At the r²SCAN+rVV10//rev-vdW-DF2 level, the reaction SiH3N(CH3)2* → N(CH3)2* + SiH3* on Si-terminated IrSi(011) (axes b < a < c) precovered with 19.1 Ir per nm² (1.57 nm² cell) (remark: the same calculation in rev-vdW-DF2 missed its lab check on clean surfaces' barriers; only an estimate, as no saddle converged; a reactant or product has no intact minimum; further bonds break past the saddle) shows an energy of the activated complex relative to the reactant in the gas phase of -1.81 eV. At the ωB97M-V//ωB97X-D3(BJ) level, GeCl4 + (CH3)2NNH2 → GeCl3NHN(CH3)2 + HCl (gas-phase protonolysis) (remark: this method missed its lab check on activation energies) shows an enthalpic barrier at 298 K from infinitely separated reactants along the singlet reaction path of 55.7 kJ mol⁻¹. At the r²SCAN+rVV10 level, the etch step HF(g) → F (on 1 Zr) + H (on 1 O) (HF splitting its H-F bond, starting over Zr and O) on hydroxylated monoclinic ZrO2(-111) carrying 2.3 on-top (terminal) OH, 2.3 bridging OH and 2.3 H2O per square nanometre (1.33 nm² cell) shows a highest occupied level of the slab relative to the vacuum level before reaction of -6.65 eV, a pre-reaction lowest unoccupied energy level of the slab with respect to vacuum of -2.17 eV and an outward dipole moment of the cell at the TS relative to the unreacted surface of -0.23 e Å. At the DFT-r2SCAN level, a Ga atom (bonded to 4 O; 3.99 Å from the defect) at an O vacancy holding one H (charge +1; as H on metal; the missing O was bonded to 4 In; nearest metals In at 2.1 Å, In at 2.3 Å, In at 2.5 Å, In at 2.6 Å and Ga at 3.3 Å) in amorphous mixed oxide of indium, gallium and zinc in the atomic proportions 4:1:1 (remark: such values missed their lab check; a learned potential made the glass; the sign means little, as η is near 1) shows a gallium-71 quadrupolar coupling C_Q of -7.3 MHz and a quadrupolar asymmetry of 0.96. According to HSE06 on r²SCAN geometries, an H atom (neighbours Ga at 1.58 Å (which has 3 O), Ga at 1.81 Å (4 O); nearest O at 2.23 and 2.63 Å) at an O vacancy holding one H (charge +1; as H on metal; the missing O was bonded to 3 Ga; nearest metals Ga at 1.7 Å, Ga at 1.9 Å, Ga at 2.3 Å, Ga at 3.0 Å and Ga at 3.7 Å) in Ga2O3 with an amorphous structure (remark: such values missed their lab check, which had only other elements; a learned potential made the glass) has a quadrupolar coupling C_Q(²H) of 0.096 MHz and a quadrupolar asymmetry of 0.22. According to DFT-HSE06, Sn_In + F near the interface of amorphous HfO2 on amorphous In2O3 (3.0 Å into the amorphous In2O3 from interface 1) (remark: one site in one model; not checked against measurements) has a fluorine binding energy with respect to interstitial F 5.8 Å into amorphous In2O3 (positive = bound), Fermi level at the conduction-band minimum of amorphous In2O3 of 0.09 eV. At the optB86b-vdW level, a bilayer of MoSiGeN4 (N-Ge-N-Mo-N-Si-N from the bottom) on MoSiGeN4 (N-Si-N-Mo-N-Ge-N from the bottom) in AbBcBbA AbBcBbA stacking (sites lettered from the bottom, anions in capitals) (remark: not checked against measurements) shows a relative energy with respect to AbBcBbA BcCaCcB stacking of 61.49 meV per unit cell and a van der Waals gap (distance between facing atomic planes) of 3.386 Å. According to TASK on r²SCAN geometries, crystalline Si3Ge (P-4m2) with 1.9×10²⁰ cm⁻³ of Sb impurities at 1.56% Ge-site occupancy (ordered alloy, periodic array of neutral dopants, at the undoped r2SCAN lattice, no spin-orbit coupling) (remark: not checked against measurements) has an energy of the conduction valley at 0.33 of the way from Γ to Z relative to the band edge in the undoped host of 0.254 eV and a change upon doping in the energy offset from the CBM of the conduction valley at fractional position 0.33 on the path from Γ to Z of 0.026 eV. According to DFT-r2SCAN, the recoil ejection of H from the surface of HBr/Si(100) at a coverage of 0.8 HBr per nm² (starting from the clean p(2×2) buckled-dimer surface) (kick along the outward normal to the H atom, which has 1 H-Si bond to the surface and lies 0.63 Å below the highest atom, 1.18 nm² cell at 0 K) (remark: this method missed its lab check on differences between elements' cohesive energies) has a vertical dissociation energy for removing a neutral hydrogen atom at fixed geometry of 3.48 eV. At the DFT-r2SCAN level, the bound He–vacancy pair, with the vacancy on the Hf site, in HfN (#225) (He next to 6 N) (remark: not checked against measurements) shows a ZPE-uncorrected E_bind(He_i–vacancy) with attraction taken as positive of 3.61 eV and an interstitial He–vacancy binding energy including zero-point energy (positive = attractive) of 3.66 eV. According to DFT-r2SCAN, one impact of a neutral 50 eV Ar atom on Mo(110) covered by a half-monolayer O adlayer in threefold hollows, (2×1) periodicity (incident at 75° from the normal, on a line that passes 1.77 Å from O 1.1 Å above the top and 0.94 Å from O 1.1 Å above the top, slab at 0 K, at the moment of the greatest force on the projectile) (remark: not checked against measurements; one trajectory, not a mean) has a potential energy relative to the slab at rest and the projectile at infinity of 4.99 eV. At the RPBE on r²SCAN+rVV10 geometries level, the Au(001)/P4mm-PbZr0.5Ti0.5O3(001)/Au(001) junction in short circuit (17 cation planes thick, ending in PbO, ordered alloy, fcc Au strained to fit the film, abrupt single-domain model) (remark: the same calculation in r2SCAN+rVV10 missed its lab check; includes any change in the interface's bonding) shows a switching-induced shift of the electron injection barrier (P away from minus toward the electrode) of 1.13 eV.